Simulation summary

amorphous phase of In-Ga-Zn-O with 1:2:1 cation stoichiometry, Ga atom (neighbours O at 1.88, 1.89, 1.89, 1.92 and 2.24 Å; nearest metal Zn at 2.92 Å; 2.38 Å from the defect) at interstitial H (charge +1; as a hydroxyl; nearest metals Ga at 2.4 Å, Ga at 2.4 Å, Zn at 2.6 Å, Zn at 2.7 Å and In at 2.8 Å) by LAK ΔSCF on r2SCAN geometries (remark: not checked against measurements; a learned potential made the glass; without the cell's charged background, about 0.2 eV higher per unit of positive charge) → XPS chemical shift ΔE_b of the Ga 2p level relative to its mean in the defect-free film 0.51 eV
SiO2 on the polar faces of GaN, N atom (bonded to 1 Si at 1.88 Å and 3 Ga at 1.91 to 1.97 Å; bonded to the added Si; 1.5 Å into the GaN from the interface at the Ga face (0001) of GaN) at a Ga dangling bond (backed by three N) with Si in place of the Ga (charge 0; 0.6 Å into the GaN from the interface at the Ga face (0001) of GaN) in a stack by HSE06 ΔSCF (remark: atoms' shifts narrowly missed their lab check; one small model of the interface) → E_B(N 1s, with defect) − E_B(N 1s, same atom without defect) 0.10 eV
W2C in #162, substitutional Sb on the C site, most stable of the symmetry-inequivalent sites by DFT-r2SCAN → Bader charge on Sb -0.21 e, local magnetic moment on Sb 0 μB, relaxation volume ΔV_rel 18.7 Å^3, minimum Sb-W distance 2.44 Å
bare (0001)-oriented cobalt surface, ordered monolayer of the alkyne C20H38 (R-C≡CH → RCC* + ½ H2, R = octadecyl) by optB88-vdW on rev-vdW-DF2 geometries (remark: this kind of calculation missed its lab check) → most stable coverage by energy per molecule (among 3.81, 4.76 and 5.44) 4.76 molecules/nm²
chlorine atom replacing rhodium at the Σ3 [1-10](112) symmetric tilt grain boundary in RhAl of CsCl type, substituted for the most compressed Rh atom, one solute atom per 0.87 nm² of grain boundary by DFT-r2SCAN (remark: not checked against measurements) → impurity segregation energy with respect to a substitutional lattice site in bulk RhAl (negative if bound) -0.44 eV
β-Si3N4(0001) with 6.0 NH2 and 6.0 NH per nm², band of the twist of CH2 bonded to C and N (mixed with the rock of CH3 bonded to C; the lower in wavenumber of 2 such; one mode per cell) at the reacting site before the step N-Hf(NH2)(NEtMe)2* + NH3 → N-Hf(NH2)2(NEtMe)* + HNEtMe (earlier: Hf(NEtMe)4 binds at N-H and loses NEtMe as HNEtMe, then NH3 replaces the grafted group's NEtMe with NH2, releasing HNEtMe), 1.5 nm² cell by DFT-PBEsol (remark: not checked against measurements; rough, from few k-points) → in-plane IR intensity per cell (x + y) 3.9 km/mol
free-standing (111) slab of nonpolar orthorhombic (Pbcn) Hf0.5Zr0.5O2 with 5 cation layers, planes indexed in a 4.9 × 5.7 × 5.2 Å lattice, alternating hafnium and zirconium planes, 2 F replacing oxygen at each of 2 site(s) per 48 Å² per face by r2SCAN+rVV10 (remark: not checked against measurements) → mean bond length of F bound to 1 cation (at the face with the lower vacuum level) 1.90 Å, mean Bader charge of F bound to 1 cation (at the face with the lower vacuum level) -0.68 e, mean d(M–F_2c) on the lower-E_vac face 2.11 Å, average Bader charge of F bonded to 2 cations at the surface with the lower vacuum level -0.75 e, mean d(M–O_2c) on the lower-E_vac face 1.96 Å, average Bader charge of O bonded to 2 cations at the surface with the lower vacuum level -1.24 e
bare, unpassivated NiSi(010) (space group No. 62, Pnma setting, b shortest), Si atom (bonded to 3 H and N, and to 2 Ni of the surface) of intact adsorbed SiH3(NEt2), surface coverage 0.89 nm⁻² by RPBE ΔSCF on r2SCAN+rVV10 geometries (remark: not checked against measurements; the thin slab distorts; the surface is metastable, as it has a lower form) → core-level Si 2p3/2 binding-energy shift (relative to Si bonded to 3 H and N in gaseous SiH3(NEt2), after adding the adsorbate-free surface's work function) -0.96 eV
amorphous In-Zn oxide (In:Zn = 1:3), O atom (bonded to 1 In and 3 Zn; 3.16 Å from the defect) at an O vacancy with one H 3.9 Å away (charge -1; as H on metal; the missing O was bonded to 1 In and 3 Zn; the metals nearest to the vacant site are Zn at 1.5 Å, Zn at 1.7 Å, Zn at 1.8 Å, Zn at 2.6 Å and Zn at 2.9 Å) by LAK on r2SCAN geometries (remark: such values missed their lab check; a learned potential made the glass; metals trap two of the electrons, and in HSE06 such forms are almost never as stable as charge +1) → ¹⁷O NMR quadrupolar coupling parameter C_Q -0.95 MHz
coherently strained Al0.25Ga0.75N on GaN(0001), Ga atom (bonded to 4 N at 1.91 to 1.95 Å; 3.8 Å from the defect's centre; 1.0 Å into the GaN from the interface at the Ga face (0001) of GaN) at interstitial H (charge -1; 2.3 Å into the Al0.25Ga0.75N from the interface at the Ga face (0001) of GaN) in a stack by r2SCAN ΔSCF on HSE06 geometries (remark: atoms' shifts narrowly missed their lab check; one small model of the interface; the alloy is an ordered stand-in) → E_B(Ga 2p, with defect) − E_B(Ga 2p, same atom without defect) -0.43 eV
bare Ti(0001), Cl atom (in Cl4W; bonded to W, and to 2 Ti of the surface; one of 4 alike) of the adsorbed product of the step WCl5 → WCl4* + Cl*, coverage 0.84 per nm² by r2SCAN ΔSCF on r2SCAN+rVV10 geometries (remark: its lab check passed, but had no case like this; the product may have lower forms) → Cl 2p3/2 core-level binding energy relative to E_F (calibrated against one experimental peak) 199.73 eV
shorted metal-insulator-metal capacitor with TaC(110) electrodes and a wurtzite AlN(0001) dielectric, 8 cation monolayers, single-domain state, abrupt contacts to rs-TaC strained onto the film by r2SCAN+rVV10 (remark: not checked against measurements; an electrode reconstructed) → internal electric field along the film normal (positive along the polarization) -0.6 MV/cm